Simulation summary

[HSE06] CaNbB4 [P6/mmm, No. 191], (11-20)-oriented surface, film thickness 4.6 Å (remark: doubtful: it includes the strain energy of another functional's geometry): γ_surf = 2.65 J/m2
[PBEsol] CaMnAsH [P4/nmm, No. 129], (100)-oriented surface, film thickness 3.8 Å: γ_surf = 1.25 J/m2
[HSE06] CoNiCu2 [P-6m2, No. 187], (11-20)-oriented surface, film thickness 3.7 Å (remark: doubtful: it includes the strain energy of another functional's geometry): γ_surf = 1.52 J/m2
[r2SCAN] PtNiF2 [R-3m], (11-20) surface, 7.0 Å film: γ_surf = 0.83 J/m2
[PBEsol] Zr2N2Se [P63/mmc, No. 194], (10-11)-oriented surface, film thickness 9.2 Å: γ_surf = 1.77 J/m2
[HSE12s] strontium pyrophosphate (Sr2P2O7) [C2/m, No. 12], (110)-oriented surface, film thickness 11.4 Å (remark: doubtful: it includes the strain energy of another functional's geometry): γ_surf = 0.52 J/m2
[HSE03] GaAlAsSb [Cm, No. 8], (010)-oriented surface, film thickness 5.3 Å (remark: doubtful: it includes the strain energy of another functional's geometry): γ_surf = 0.18 J/m2
[optB86b-vdW] tin monosulfide (SnS) [P4/nmm, No. 129], (001)-oriented surface, film thickness 11.5 Å (remark: doubtful: it includes the strain energy of another functional's geometry): γ_surf = 0.26 J/m2
[PBEsol] Ba3MnN3 [P63/m, No. 176], (0001)-oriented surface, film thickness 10.9 Å: γ_surf = 0.50 J/m2
[PET-OMat-S (machine-learned potential)] TiNi4Cu3 [I4/mmm, No. 139], (100)-oriented surface, film thickness 5.5 Å: γ_surf = 2.07 J/m2
[PBEsol] ZnIn2SnSb4 [I-42m, No. 121], (100)-oriented surface, film thickness 6.4 Å: γ_surf = 0.62 J/m2
[PET-OMat-S (machine-learned potential)] Rh5NiIn6 [P2/m, No. 10], (001)-oriented surface, film thickness 6.8 Å: γ_surf = 0.95 J/m2